First-principles data

With r2SCAN shifted to the HSE06 gap, we obtain for LaCaON in #57 a calculated optical absorption onset relative to Eg of 0.42 eV, a lowest photon energy with direct absorption coefficient α_dir ≥ 10 μm⁻¹ of 3.18 eV, a linear absorption coefficient (direct transitions, 589 nm) of 0.055 per μm and an ideal solar cell efficiency for a 0.5 μm thick absorber with direct absorption only of 12.3 %. With r2SCAN+rVV10 shifted to the HSE06 gap, we obtain for C4H16Fe3N4Se4 in C2/c a calculated optical absorption onset relative to Eg of 0.09 eV, a lowest photon energy with direct absorption coefficient α_dir ≥ 10 μm⁻¹ of 2.47 eV, a linear absorption coefficient (direct transitions, 589 nm) of 0.00 per μm and an ideal solar cell efficiency for a 0.5 μm thick absorber with direct absorption only of 15.8 %. With r2SCAN+U shifted to the HSE06 gap, we obtain for FeBa3Ge5O14 in #5 a calculated optical absorption onset relative to Eg of 2.18 eV, a lowest photon energy with direct absorption coefficient α_dir ≥ 10 μm⁻¹ of 5.58 eV, a linear absorption coefficient (direct transitions, 589 nm) of 0.042 per μm and an ideal solar cell efficiency for a 0.5 μm thick absorber with direct absorption only of 2.0 %. Calculations on CuErBaS3 in #63 with r2SCAN shifted to the HSE06 gap (remark: 4f levels left out) yield a calculated optical absorption onset relative to Eg of 0.67 eV, a lowest photon energy with direct absorption coefficient α_dir ≥ 10 μm⁻¹ of 4.04 eV, a linear absorption coefficient (direct transitions, 589 nm) of 0.00 per μm and an ideal solar cell efficiency for a 0.5 μm thick absorber with direct absorption only of 5.9 %.